Simulation summary

| Compound | System | Method | Remark | Result |
|---|---|---|---|---|
| tetragonal (P42/nmc) ZrO2 with Sb on 18.8% of the cation sites and compensating vacancies on 4.69% of the O sites | stress-free, one quasi-random Zr26Sb6O61 cell | r2SCAN+rVV10 | the tetragonal cell is distorted, and is tetragonal only on average | ECN of Sb 3.8; average bond distance of Sb to its bonded neighbors 2.086 Å; ECN of Zr 6.4; average bond distance of Zr to its bonded neighbors 2.142 Å; ECN of O 3.1; average bond distance of O to its bonded neighbors 2.137 Å |
| a free-standing (0001) film of 2 cation layers cut from wurtzite (P63mc) AlN | 2×2 cell, with 3 × (F⁻ added on the positive face and H⁺ added on the negative face) per 33 Å² cell | r2SCAN on r2SCAN+rVV10 geometries | not checked against measurements; rough, as the bare film leaves this phase | ΔE per surface charge pair added by HF uptake, vs. the bare slab (negative if favorable) -2.185 eV |
| gas-phase dissociative electron attachment e⁻ + MoCpBr → MoCp + Br⁻ | - | PBE0-D3(BJ)//ωB97X-D3(BJ) | not checked against measurements | thermochemical threshold at 0 K 1.42 eV |
| the aqueous cleavage of the Si-F bond of Si(OSiH3)2(OH)-F (a cluster model of fluorinated SiO2) by OH⁻ | 3 further explicit waters, etchant at 1 mol/L, associative path | PBE0-D3(BJ)/SMD//B3LYP-D4 | this method missed its lab check; the change with temperature is unreliable | lg(k/s⁻¹) per bond from Eyring theory at 80 °C and c(etchant) = 1 mol/L 3.0 |
| elementary step C₂H₂* → CHC* + H* on the Ni-terminated (100) surface of δ-Ni₂Si (axes b < a < c) | - | r2SCAN+rVV10//rev-vdW-DF2 | the same calculation in rev-vdW-DF2 missed its lab check | forward barrier E_a,fwd, referenced to the adsorbed reactant 1.11 eV; transition-state energy referenced to the vapor-phase reactant -1.27 eV |
| non-crystalline InGaZnO₄ | Zn atom (bonded to 5 O; to 4 O without the defect; 3.96 Å from the defect) at an O vacancy holding one H (charge -1; as H on metal; the missing O was bonded to 1 Ga and 2 Zn; nearest metals Ga at 1.8 Å, Zn at 2.1 Å, In at 2.5 Å, Zn at 3.0 Å and Zn at 3.4 Å) | r2SCAN | such values missed their lab check; a learned potential made the glass; metals trap two of the electrons, and in HSE06 such forms are almost never as stable as charge +1; includes a lasting rearrangement of the glass; the sign means little, as η is near 1 | C_Q (e²qQ/h) of ⁶⁷Zn 29.7 MHz; quadrupolar asymmetry 0.98 |
| clean C54-TiSi₂(001) surface | reaction C3H9Si* + H2O → C3H10Si + OH* at a full inhibitor layer of (dimethylamino)trimethylsilane (bound by SiMe3(NMe2) → SiC3H9* + C2H6N*; 1.3 per nm²), 1.57 nm² cell | r2SCAN+rVV10 | the slab has a lower form | d_TS(H–Si) of the bond formed in the reaction 1.78 Å; O–H separation at the saddle point for the bond that breaks 1.27 Å; transition-state distance of the cleaved Si-Si bond 2.87 Å; lower limit on the imaginary-mode wavenumber at the TS 1186 cm-1 |
| bare Cu(111) surface | reaction HfCp(NMe2)3 → C11H22HfN3* + H* (by C-H scission; HfCp(NMe2)3 = (cyclopentadienyl)tris(dimethylamido)hafnium) at a full inhibitor layer of 3-hexyne (bound by hexyne → C6H9* + ½ H2; 2.7 per nm²), less one molecule per cell,, 1.48 nm² cell, gas at 10 Pa | transition-state theory on optB88-vdW//r2SCAN+rVV10 | not checked against measurements; an unconfirmed saddle; the inhibitors move aside, over an unknown barrier; with estimated vibrations | activation energy of the reaction from the adsorbed state, from the local Arrhenius slope at 250 °C 1.02 eV; log10 of the rate constant from the adsorbed state in s⁻¹ at 250 °C 2.9; log10 of the reverse rate constant in s⁻¹ at 250 °C 10.9; base-10 logarithm of the reactive sticking coefficient, 250 °C -5.9 |